DFT results

r²SCAN predicts that Zr3NiBi (space group P2_1/m) has a DOS at the Fermi level of 0.60 per eV per atom.
r²SCAN gives Mg16GaAl12 (space group I-43m) a DOS at the Fermi level of 0.33 per eV per atom.
r²SCAN predicts that Ca2CuZn3Ga4 (space group P-4m2) has a DOS at the Fermi level of 0.37 per eV per atom.
r²SCAN predicts that HfRuSn (space group P-62m) has a DOS at the Fermi level of 0.30 per eV per atom.
r²SCAN gives LaAu2AlSi (space group P4/nmm) a DOS at the Fermi level of 0.35 per eV per atom.
r²SCAN gives MnRh3Al2 (space group P4/mmm) a DOS at the Fermi level of 0.24 per eV per atom.
r²SCAN gives Sc2RhCuIn4 (space group Amm2) a DOS at the Fermi level of 0.41 per eV per atom.
r²SCAN gives La3Ag8Al3 (space group C2/m) a DOS at the Fermi level of 0.59 per eV per atom.
r²SCAN gives Mg6Ni (space group P-1) a DOS at the Fermi level of 0.31 per eV per atom.
r²SCAN gives Ba14Au6N3 (space group P3m1) a DOS at the Fermi level of 0.55 per eV per atom.
r²SCAN predicts that padmaite (BiPdSe) has a DOS at the Fermi level of 0.39 per eV per atom.
r²SCAN predicts that BaPdZnSn2 (space group P4/nmm) has a DOS at the Fermi level of 0.40 per eV per atom.
r²SCAN predicts that TiV2Pd8 (space group C2/m) has a DOS at the Fermi level of 0.76 per eV per atom.
r²SCAN gives Sc2PtGa3 (space group Pmm2) a DOS at the Fermi level of 0.48 per eV per atom.
r²SCAN predicts that Ca2RuZn2 (space group Immm) has a DOS at the Fermi level of 0.55 per eV per atom.
r²SCAN predicts that MgZr2Al2 (space group P4/mbm) has a DOS at the Fermi level of 0.26 per eV per atom.
r²SCAN predicts that Li2USeS2 (space group C2/m) has a DOS at the Fermi level of 0.11 per eV per atom.
r²SCAN predicts that CaNi2AsP (space group I4mm) has a DOS at the Fermi level of 0.44 per eV per atom.
r²SCAN gives YMoRu (space group Imma) a DOS at the Fermi level of 0.87 per eV per atom.
r²SCAN predicts that Ag5Zn6Al (space group Immm) has a DOS at the Fermi level of 0.26 per eV per atom.
r²SCAN predicts that OsAl (space group Pm-3m) has a DOS at the Fermi level of 0.62 per eV per atom.
r²SCAN predicts that Sc3Ni2Ru (space group P4/mmm) has a DOS at the Fermi level of 0.59 per eV per atom.
r²SCAN gives GdNiGe2 (space group Cmcm) a DOS at the Fermi level of 0.40 per eV per atom.
r²SCAN gives K5Bi2F12 (space group C2/m) a DOS at the Fermi level of 0.21 per eV per atom.
r²SCAN predicts that CoB (space group Cmcm) has a DOS at the Fermi level of 0.30 per eV per atom.
r2SCAN+rVV10 predicts that Rb2TlAg2Br7 (space group I4/mmm) has a DOS at the Fermi level of 0.18 per eV per atom.
r²SCAN predicts that LaSc2Zn6 (space group P6/mmm) has a DOS at the Fermi level of 0.60 per eV per atom.
r2SCAN+rVV10 gives La6P2SeS3 (space group C2/m) a DOS at the Fermi level of 0.40 per eV per atom.
r²SCAN gives Y3Pt2Ge3 (space group Cmcm) a DOS at the Fermi level of 0.24 per eV per atom.
r²SCAN predicts that Pd3PtSi2 (space group Pmc2_1) has a DOS at the Fermi level of 0.18 per eV per atom.
r²SCAN predicts that Ba2Mg3Ge4 (space group C2/m) has a DOS at the Fermi level of 0.29 per eV per atom.
r²SCAN gives Hf2Ni6Ge (space group P-3m1) a DOS at the Fermi level of 0.61 per eV per atom.